Simulation summary

LC-ωPBE-D3(BJ)/SMD//B3LYP-D4 with no outer waters predicts that [MoF6(H2O)] + F⁻ = [MoF7]⁻ + H2O in water (remark: the same calculation in ωB97M-V/SMD missed its lab check; the method's mean absolute error on like measurements is 8.8 log units) has a log10 of the binding constant at 25 °C of 22.6.